Computed values

Crystal & Case & Method & Remark & Bond dissociation energy at 0 K [eV] \\
\hline
vapor-phase elimination of atomic F from RuF₃Cl to give RuF₂Cl & - & r2SCAN-D4//ωB97X-D3(BJ) & not checked against measurements; a ground state's spin is unsure & 3.65 \\
gas-phase bond fission of WF$_{3}$(OH) yielding WF$_{2}$(OH) + F & - & B2GP-PLYP-D3(BJ)//ωB97X-D3(BJ) & not checked against measurements; a ground state's spin is unsure & 5.55 \\
vapor-phase elimination of atomic O from RuOCl₂ to give RuCl₂ & - & B2GP-PLYP-D3(BJ)//ωB97X-D3(BJ) & not checked against measurements; a ground state's spin is unsure & 4.70 \\
gas-phase dissociation BH3(thf) → BH3 + THF & thf: tetrahydrofuran & r2SCAN-D4//ωB97X-D3(BJ) & not checked against measurements & 0.91 \\
gas-phase bond fission of GeHF$_{3}$ yielding GeHF$_{2}$ + F & - & ωB97M-V//ωB97X-D3(BJ) & not checked against measurements & 5.41 \\
Ni + Br dissociation channel of the isolated NiBr molecule & - & CCSD(T)//ωB97X-D3(BJ) & not checked against measurements; includes a large, rough spin-orbit shift & 3.38 \\
the gas-phase dissociation NbI2 → NbI + I & - & ωB97M-V//ωB97X-D3(BJ) & not checked against measurements; includes a large, rough spin-orbit shift & 3.37 \\
gas-phase dissociation Ru(dmbd)(CO)3 → Ru(CO)3 + dmbd & dmbd: 2,3-dimethylbutadiene & ωB97M-V//ωB97X-D3(BJ) & not checked against measurements & 2.87 \\